DD-r²SCAN predicts that Cd on Si's site in zinc-blende SiGe (F-43m) (an ordered alloy, net spin 2 μB at charge 0 and 1 μB at charge -1) (remark: the spin is unsure; from an extrapolated curve; such barriers missed their lab check, and real ones can be far lower) has a classical capture barrier from the configuration-coordinate curves (hole capture at charge -1) of 0.41 eV.
DD-r²SCAN gives the carbon interstitial complexed with arsenic at a substitutional site (C(i)–As(Si)) in diamond cubic silicon (total magnetic moment 1 μB for q = 0 and 0 μB for q = -1) (remark: it has rearranged away from the named sites; such barriers missed their lab check, and real ones can be far lower) a classical capture barrier from the configuration-coordinate curves (electron capture at charge 0) of 0.16 eV, a Marcus capture barrier (electron capture at charge 0) of 0.15 eV and a Marcus capture barrier (hole capture at charge -1) of 1.42 eV.